DFT results

transition-state theory on r2SCAN+rVV10 run on hydrogenated amorphous silicon, with 10% H (modelled as H12Si108), reaction Si-H + HCl → Si-Cl + H2 of one molecule with one Si-H bond, at one 1.49 Å bond picked for a low transition state, with the attacked Si bonded to H at 1.49, Si at 2.40, Si at 2.44 and Si at 2.47 Å, and the leaving H to 1 Si (remark: not checked against measurements; a learned potential made the glass; other bonds change too; some cells of the glass have a lower form; may be several orders of magnitude too high; the highest of 2 saddles; a higher saddle may lie on the way; no tunnelling or back reaction) finished: log10 of the rate per bond in s⁻¹ (in equilibrium with the gas at 1 bar, 25 °C) = -5.0